{"formula": "AlGa2O6Sc", "sg": "R3", "case": "biaxially strained by -2% in the (0001) plane", "xc": "CHGNet 0.3.0 (machine-learned potential)", "E_strain [meV per atom]": 9.827, "average in-plane stress (tensile positive) [GPa]": -7.904}
{"formula": "Ag5CuSn2", "sg": "Pmm2", "case": "biaxially strained by -2% in the (100) plane", "xc": "GGA-PBE", "DOS near E_F (about ±0.2 eV) [states/eV per atom]": 0.281, "average in-plane stress (tensile positive) [GPa]": -2.231}